Computed values

MgSnBi2 (space group I-42d) (at 1.5 GPa) was studied in HSE06 hybrid DFT, where its computed band-gap energy equals 0.0 eV. Within DFT (PBEsol), CrCu3 (space group Pmmn) (-1% biaxial strain in the (001) plane) is found to have a unit-cell edge length a of 4.148 angstrom, a unit cell dimension b of 5.183 angstrom, a lattice parameter c of 4.462 angstrom, a calculated density of 8.400 g cm⁻³, an avg. NN distance rNN of 2.530 angstrom and a smallest first-neighbour distance of copper of 2.525 angstrom.